Simulation summary

crystal, symmetry, system, method, remark, result, experiment
Ba₂In₇Ge, P4mm, -, r²SCAN with the coupling to phonons, -, r2SCAN Sommerfeld coefficient 10.38 mJ/(mol K²), -
Ca₂HgTl, Fm3̄m, -, DFT (r2SCAN), -, cell volume per atom 27.6 Å³ per atom, -
Cs₂Zn₃F₈, Cmmm, -, hybrid DFT (HSE06), -, computed minimum vertical gap between the valence and conduction bands 6.81 eV, -
Ga₂Te₃, Cc, -, "G₀W₀@r²SCAN, before the exciton", -, "computed Eg (G0W0, no excitonic correction) 1.60 eV", -
Na₃CdIn, P2₁/m, -, DFT (r2SCAN), -, net magnetic moment μ 0.00 μB/atom, -
CuPt-ordered GaAlAs₂, -, -, TASK, -, computed band gap 1.97 eV, -
Y₂CTe, R3̄m, temperature: 300, Boltzmann equation in the hybrid HSE06, -, HSE06-BTE average phonon linewidth normalized by frequency at 300 K 2.43 %; off-diagonal fraction κOD/κL at 300 K from phonon Boltzmann transport at the HSE06 level 2.42 %, -
MgZn₂Te₃, Imm2, (100) surface plane, DFT (r2SCAN), -, E_surf 0.33 J m-2, -
Er₅P₄S, I4/m, -, DFT (r2SCAN), 4f moments left out, net magnetic moment μ 0.00 μB/atom, -
Hf₆O, R3̄, -, DFT (r2SCAN), -, "bandwidth of hyperbolic dispersion 0.00 eV; C* 2; CIE 1976 lightness (L*) 77; a* (+ red, − green) 2; CIE b* 0.0; minimum plasma energy over polarizations 2.04 eV", -
MnFe₆Ga₃, P2₁/m, (102̄) surface plane, DFT (r2SCAN), -, E_surf 1.41 J m-2, -
Ba₃Nb₂S₇, I4/mmm, -, DFT (r2SCAN), -, transport spin polarization (negative if minority spins dominate) 0.00 %; lowest Drude plasma frequency in any crystal direction 0.38 eV; intraband plasma frequency maximised over crystal directions 3.60 eV; ρλ product 34.8 10⁻¹⁶ Ω m²; minimum ρλ over the transport axes 23.3 10⁻¹⁶ Ω m²; root-mean-square Fermi speed ⟨v_F²⟩^(1/2) 6.03 10⁵ m/s, -
Ag₂MgSnS₄, P4̄2m, -, strained cells' stresses (r²SCAN), -, longitudinal elastic stiffness given to AMSET 78 GPa, -
chalcopyrite ZnSiAs₂, I4̄2d, -, "AMSET without the carriers' screening of phonons (r²SCAN's bands fitted to HSE06's, with spin-orbit coupling)", -, "fraction of electron scattering due to polar phonons in the pure crystal at 600 K 90 %; ratio of the maximum n-type power factor along the best axis to the worst-axis power factor at the same carrier concentration (AMSET, 600 K) 1.2; AMSET power factor at 600 K and optimal electron doping along the most favourable axis 76.8 μW/(cm K²); electrical conductivity at an electron concentration of 10¹⁹ cm⁻³ and 600 K (AMSET) 201 S/cm; μn from AMSET at 600 K and 10¹⁹ electrons/cm³ 125 cm²/(V s)", -
NaCl-type ScS, -, -, r²SCAN+rVV10, -, ρ_calc 3.65 g/cc; cohesive energy 5.80 eV per atom; density of states at the Fermi level 0.503 per eV per atom, density 3.59 g/cm³ (pycnometry)
MgSc2O4, Fd-3m, -, hybrid DFT (HSE06), -, computed minimum vertical gap between the valence and conduction bands 5.75 eV; ρ_calc 3.54 g/cc; energy above the convex hull of competing phases 38 meV per atom, -
La₅Pd₅Cu₂, C2/m, -, DFT (r2SCAN), -, "bandwidth of hyperbolic dispersion 0.00 eV; C* 7; CIE 1976 lightness (L*) 74; a* (+ red, − green) 4; CIE b* 5; minimum plasma energy over polarizations 2.24 eV", -
CdBeS₂, Pna2₁, -, r²SCANh, -, cell volume per atom 19.1 Å³ per atom, -
ottemannite Sn₂S₃, -, "temperature: 300, mass of: S, mass: 44.9", "Boltzmann equation in r²SCAN+rVV10, with S's mass set to 44.9", -, "directionally averaged κL at 300 K from the r2SCAN phonon BTE with one element's mass altered 2.04 W/mK; maximum directional κL at 300 K from the r2SCAN phonon Boltzmann transport equation with one element's mass modified 4.44 W/mK; κ_lat along the lowest-conductivity axis (T = 300 K, BTE, r²SCAN, mass of one atomic species changed) 0.73 W/mK; lattice thermal conductivity anisotropy κ_max/κ_min at 300 K with one element's mass changed (BTE, r2SCAN) 6.10; κ_lat (avg., isotopically pure, 300 K, r2SCAN-BTE, mass of one element modified) 2.08 W/mK; mean relative phonon linewidth at 300 K (BTE, r2SCAN, one element's mass changed) 2.22 %", -
MgZn₃Se₄, P4̄3m, (110) surface plane, r²SCAN+rVV10, -, E_surf 0.57 J m-2, -
MgSn₂O₅, Cc, temperature: 300, Boltzmann equation in r²SCAN, -, "orientationally averaged κ_lat at 300 K from r2SCAN 9.57 W/mK; lattice thermal conductivity along the least conductive direction at 300 K (BTE, r2SCAN) 8.61 W/mK; κL anisotropy (max/min) at 300 K from the r²SCAN phonon BTE 1.23; mean relative phonon linewidth at 300 K (r2SCAN) 1.4 %; coherence fraction κC/(κP + κC) at 300 K from r2SCAN BTE calculations 3.69 %", -
ZnTi₄N₃, Cmcm, -, DFT (r2SCAN), -, net magnetic moment μ 0.00 μB/atom, -
BaAg4Se3, Cmcm, "temperature: 600, carriers: holes, doping: 19", phonons at Γ and the response to a field (r²SCAN+rVV10), -, effective POP energy 12 meV, -
Ta6C3N, R3, -, "r²SCAN, intrinsic part, bands filled at 300 K", -, "σSH (r2SCAN, spin ∥ spin current) 349 ħ/e S/cm; spin Hall conductivity (r2SCAN) -669 ħ/e S/cm", -
CaAg2S2, I41/amd, -, r²SCAN+rVV10, -, cell volume per atom 21.1 Å³ per atom, -
HfCuSi₂, P4/nmm, -, "the bands' velocities (r²SCAN, with PBEsol's spin-orbit correction)", -, "plasma frequency ωp (r²SCAN, with any spin-orbit correction) 4.48 eV", -
Ta5W11, Pm, -, DFT (r2SCAN), -, formation enthalpy -0.09 eV per atom, -
Sr₃Zn₄Al₂, C2/m, -, DFT-PBEsol, -, cell volume per atom 24.0 Å³ per atom, -
InAl2P3, Cc, -, G0W0 with spin-orbit coupling, -, computed band gap 2.57 eV, -
Ag4Au5Ga2, Pbam, -, DFT (r2SCAN), -, shear modulus μ 25 GPa; tensile modulus 70 GPa, -
Y₂Cu₁₇, R3̄m, -, DFT (r2SCAN), -, shear modulus μ 47 GPa; tensile modulus 127 GPa, -
Nd₂CF₂, P3̄m1, -, rev-vdW-DF2, -, cell volume per atom 16.8 Å³ per atom, -